DFT results

- low-density non-crystalline InGaZnO4 (mass density 4.75 g/cm³), Ga atom (bonded to 4 O; 3.71 Å from the defect) at interstitial H (charge -1; as H on metal; nearest metals In at 1.7 Å, Zn at 3.2 Å, Ga at 3.4 Å, Ga at 3.7 Å and Zn at 3.8 Å): LAK on r²SCAN geometries (remark: such values missed their lab check; a learned potential made the glass; usually not the lowest form at this charge) gallium-71 quadrupolar coupling C_Q 23.5 MHz
- amorphous SiO2 with 4.1 OH per nm², reaction O-H* + Si2Cl6 → O-Si(SiCl3)Cl2* + HCl at a full inhibitor layer of (dimethylamino)trimethylsilane (bound by SiMe3(NMe2) + H* → SiC3H9* + C2H7N; 2.8 per nm²), 1.45 nm² cell, gas at 10 Pa: transition-state theory on ωB97M-V//r²SCAN+rVV10 (remark: not checked against measurements; one patch of a glass that a learned potential made; the slab has a lower form; with estimated vibrations) log10 of the surface reaction rate constant relative to the adsorbed state, k in s⁻¹, T = 400 °C -5.9